First-principles data

[r²SCAN+rVV10 with HSE06 band edges] monoclinic ZrSe3(001) on hexagonal AlN(11-20): barrier height for holes going from ZrSe3 to AlN = 0.546 eV, barrier height for electrons going from AlN to ZrSe3 = -4.15 eV
[r²SCAN+rVV10 with HSE06 band edges] orthorhombic La2TiO5(001) on cubic SiGe(110): barrier height for holes going from La2TiO5 to SiGe = -3.66 eV, barrier height for electrons going from SiGe to La2TiO5 = 0.424 eV
[r²SCAN+rVV10 with HSE06 band edges] tetragonal AgInS2(110) on tetragonal CuInSe2(110), coincidence cell 2: barrier height for holes going from AgInS2 to CuInSe2 = -0.612 eV, barrier height for electrons going from CuInSe2 to AgInS2 = 0.100 eV
[r²SCAN+rVV10 with HSE06 band edges] hexagonal Nd2O3(0001) on cubic GaAs(111)B (remark: 4f levels left out): barrier height for holes going from Nd2O3 to GaAs = -2.21 eV, barrier height for electrons going from GaAs to Nd2O3 = 1.76 eV
[r²SCAN+rVV10 with HSE06 band edges] P63/mmc YSF(0001) on F-43m GaAs(111)A, fit 3: barrier height for holes going from YSF to GaAs = -2.59 eV, barrier height for electrons going from GaAs to YSF = -0.358 eV
[r²SCAN+rVV10 with HSE06 band edges] rhombohedral MoS2(0001) on orthorhombic Zn2SnO4(101) [spinel (111)]: barrier height for holes going from MoS2 to Zn2SnO4 = 0.245 eV, barrier height for electrons going from Zn2SnO4 to MoS2 = -1.16 eV
[r²SCAN+rVV10 with HSE06 band edges] perovskite YScO3(100) on cubic AlP(110): barrier height for holes going from YScO3 to AlP = -2.14 eV, barrier height for electrons going from AlP to YScO3 = 1.90 eV
[r²SCAN+rVV10 with HSE06 band edges] cubic SrTiO3(100) on tetragonal HfO2(001): barrier height for holes going from SrTiO3 to HfO2 = 1.03 eV, barrier height for electrons going from HfO2 to SrTiO3 = -1.94 eV